Computed values

HZn₂BO₄ (#4), substitutional Si on the B site (Si_B), Si doping level: 25%
functional: r²SCAN
net spin magnetic moment per cell: 1 Bohr magnetons
maximum site-projected spin moment: 0.112 Bohr magnetons

LuH₂Br, neutral vacant H site (Va_H) (10-fold site) in a sheet, 32-atom host supercell
functional: r²SCAN+rVV10
remark: doubtful: the moment doesn't fit the electron count, so bands are partly filled on this k-mesh
net spin magnetic moment per cell: 0.778 Bohr magnetons
maximum site-projected spin moment: 0.036 Bohr magnetons

Sc₆In₂N(111) (#225), film 15.4 angstroms in thickness
functional: HISS
work function φ: 4.02 eV

TlAlSe₂ (#140)
functional: HSE06
ΔEf: -0.86 eV per atom

HfZrTaSe₆, neutral vacant Hf site (Va_Hf) in a sheet, supercell size: 36 atoms, reference: pure elements
functional: PET-OMAD-S (machine-learned potential)
E_f: 4.44 eV

Pb2O3 (R-3), (11-20) surface, 5.8 Å film
functional: HSE06
ionization potential: 6.20 eV

TiNi4Cu (F-43m), Ag substituting for Cu, 1 in 4
functional: HSE06
electronic density of states near the Fermi level (within about 0.4 eV): 0.433 states/eV per atom

TiRh5As (P4/mmm), Ir substituting for Rh (11-fold site), 1 in 20
functional: PBEsol
electronic density of states near the Fermi level (within about 0.4 eV): 0.805 states/eV per atom

Zr3SSe3Te2 (P3m1), As substituting for Te (site 1 of 2), 1 in 8
functional: rVV10
substitution energy E_sub: 0.94 eV

Pt₄In(001) (#74), film 20.8 angstroms in thickness
functional: HSE06
remark: doubtful: it includes the strain energy of another functional's geometry
surface energy per unit area: 1.63 J m⁻²

Rh3Pt (P4/mmm), (110) surface, 7.6 Å film
functional: r²SCAN
work function φ: 5.30 eV

2H-tungsten(IV) selenide, substitutional Co on the W site (Co_W), 1 out of 8
functional: LDA
remark: doubtful: the moment doesn't fit the electron count, so bands are partly filled on this k-mesh
net spin magnetic moment per cell: 1.75 Bohr magnetons
maximum site-projected spin moment: 1.165 Bohr magnetons

YTaN₂ (#194)
functional: PBEsol+SOC
electronic density of states near the Fermi level (within about 0.4 eV): 0.054 states/eV per atom

LaY₂Al₉ (#12), neutral vacant Al site (Va_Al) (site 3 of 3), supercell size: 36 atoms, reference: pure elements
functional: PET-OMat-S (machine-learned potential)
E_f: 1.20 eV

BaCo₂N₂(101) (#140), film 7.5 angstroms in thickness
functional: HISS+SOC
electronic density of states near the Fermi level (within about 0.2 eV): 0.141 states/eV per atom

Sc₃Cu₄Si₂(101̄0) (#189), film 16.4 angstroms in thickness
functional: r²SCAN
electronic density of states near the Fermi level (within about 0.2 eV): 0.493 states/eV per atom

MgMnSi(100) (#129), film 9.5 angstroms in thickness
functional: PBEsol
electronic density of states near the Fermi level (within about 0.2 eV): 0.701 states/eV per atom
DOS spin polarization near EF: -13.32 %
maximum site-projected spin moment: 2.506 Bohr magnetons

Pd₂Ni₂GeTi (#99)
functional: MACE-MPA-0 (machine-learned potential)
cell volume per atom: 14.2 Å³ per atom

Zr₃Ga₅(100) (#63), film 8.8 angstroms in thickness
functional: r²SCAN+SOC
remark: doubtful: it includes the strain energy of another functional's geometry
surface energy per unit area: 2.04 J m⁻²

Ti₂NbSb(110) (#123), film 7.3 angstroms in thickness
functional: r²SCAN+SOC
work function φ: 4.21 eV

Fe2B (I4/mcm), (100) surface, 7.5 Å film
functional: PBEsol+DMFT
largest paramagnetic-state d-shell local moment at long times: 2.302 Bohr magnetons
largest equal-time local magnetic moment of any d shell: 2.609 Bohr magnetons

HfCoIn₅ (#123), neutral Co on the In site (Co_In) (12-fold site), supercell size: 28 atoms, reference: pure elements
functional: MACE-MPA-0 (machine-learned potential)
E_f: 0.13 eV

NbPd2 (Immm), W substituting for Nb, 11.1% W
functional: PBEsol
electronic density of states near the Fermi level (within about 0.4 eV): 0.614 states/eV per atom

alpha-cristobalite SiO2 (P41212)
functional: PBEsol+D3(BJ)
calculated electronic band gap: 5.69 eV
experimental value: SiO2 (amorphous): band gap 8.9 eV (approximate)

BaCuPd2O4 (Ama2)
functional: MACE-MPA-0 (machine-learned potential)
ΔEf: -1.09 eV per atom

La2Au3Zn6 (P31m), neutral La-on-Zn antisite (8-fold site), 33-atom cell, from the pure elements
functional: PBEsol
remark: doubtful
E_f: 1.00 eV

Cu3Al (Pmmn), Mg substituting for Al, 1 in 8
functional: HSE06
substitution energy E_sub: 0.53 eV

Al₃BNP₃(010) (#8), film 8.7 angstroms in thickness
functional: HSE12
CBM depth below vacuum: 4.15 eV

La4N2O3 (C2/m), neutral O interstitial, 45-atom cell
functional: HSE06
calculated largest gap near EF: 2.639 eV
calculated electronic gap between occupied and empty levels: 2.639 eV

Cd₃O₂S(010) (#9), film 17.0 angstroms in thickness
functional: AM05
CBM depth below vacuum: 5.16 eV

Pb₄SnSTe₄ (#12)
functional: HSE12
calculated largest gap near EF: 0.909 eV
calculated electronic gap between occupied and empty levels: 0.909 eV

BiSbSSeTe (#12)
functional: PBE0
remark: doubtful: it includes the strain energy of another functional's geometry
mixing energy relative to Sb₂SSeTe and Bi₂SSeTe in the C2/m structure: -5.946 meV atom⁻¹